ScZr3C3Br2(100) [P2/c] by r2SCAN → γ_surf 0.03 J/m²
Nd2Sc13Hf15N30 [C2/m] by r2SCAN → modulus of elasticity in shear 174 GPa, Young's modulus E 419 GPa
SrHf(BO3)2 [R-3] by r2SCAN → density 5.26 g/cm³, decomposition energy ΔE_d (compound minus competing phases) -18 meV per atom, atomization energy per atom 6.95 eV per atom
Tl2WO4(101) [P212121] by r²SCAN+rVV10 → γ_surf 0.29 J/m²